Calculated properties

## the reaction NH3* + F* → NH2* + HF* on Ir(111) precovered with 7.8 F per nm², 1.03 nm² cell
optB88-vdW//rev-vdW-DF2 results
remark: the same calculation in rev-vdW-DF2 missed its lab check on clean surfaces' barriers; a lower path, on which other bonds change too, may exist
E_TS − E_IS, with the reactants adsorbed separately as the initial state: 1.80 eV
E_TS(covered) − E_TS(clean), both relative to the gas phase: -0.37 eV

## Sc–Mo pair (neutral atoms, isolated), unrestricted formalism, lowest electronic state obtained
scalar-relativistic Hartree-Fock results
remark: unlike r2SCAN's
net unpaired electron count at an internuclear distance of 1.4 Å: 3
net unpaired electron count at an internuclear distance of 1.5 Å: 3
net unpaired electron count at an internuclear distance of 1.6 Å: 3

## CH2CHCHCH2(ads) → CH2CHCCH2(ads) + H(ads) on the Rh(211) surface
rev-vdW-DF2 results
d(C–H) at the transition state for the bond being cleaved: 1.64 Å
rigid-slab imaginary frequency at the first-order saddle point, given as a positive number: 772 cm-1
Q_ads^TS (Bader, net): -0.21 e
zero-point energy contribution to the forward activation barrier: -0.15 eV

## pyridine adsorbed on fluorinated monoclinic HfO2(001), with 7.6 bridging F per nm², coverage 0.95 per nm², intact
RPBE-D3//r²SCAN+rVV10 results
remark: not checked against measurements; one of several forms of this termination; the surface is metastable, as it has a lower form
E_ads (negative for stable adsorption): -1.30 eV

## polar orthorhombic (Pca21) Hf0.5Zr0.5O2 with Ge on 6.25% of the cation sites, (111) film at 0% biaxial strain, one quasi-random Hf15Zr15Ge2O64 cell, lowest unconstrained path found for polarization reversal in 32 formula units
r2SCAN meta-GGA results
remark: not checked against measurements; the saddle is unconfirmed
polarization reversal barrier: 14.9 meV per formula unit

## Pca2₁ ZrO2 with 3.12% Ga on cation sites and 1.56% F on anion sites, zero external stress, single Zr31GaO63F SQS cell, concerted ferroelectric switching by O migration across the cation layers via Pbcm
r2SCAN meta-GGA results
remark: not checked against measurements
polarization reversal barrier: 135.2 meV per formula unit
reaction energy of polarization switching, E_final − E_initial, without dopant rearrangement: 0.1 meV per formula unit
P_sp (half the switching charge along c): 69.9 μC/cm2

## the gas-phase dissociative electron attachment e⁻ + SiClBrI → SiClBr + I⁻
r²SCAN-D4//ωB97X-D3(BJ) results
remark: not checked against measurements
thermodynamic threshold (T = 0 K): -1.29 eV

## the (22-43) twin boundary in WC-type MoP
DFT (PBEsol) results
remark: not checked against measurements
work of separation of the interface: 3.19 J/m^2